Computed values

According to HSE, Ba₂YAlTe₅ (Cmc2₁) has a calculated energy gap of 1.71 eV.
At the r²SCAN level, a single germanium impurity atom in Co₅Si₂B (I4/mcm) shows a solution enthalpy ΔH_sol of germanium of 0.06 eV, a solution energy of Ge at the solubility limit of 0.27 eV and a change in crystal volume on incorporating a single germanium impurity of 2.9 Å3.
According to r²SCAN, TaW (Fd3̄m) has a shear modulus G of 75 GPa and a Young modulus of 205 GPa.
At the r²SCAN level, UTi₄N₄ (I4/m) shows an average volume per atom of 11.7 A^3/atom.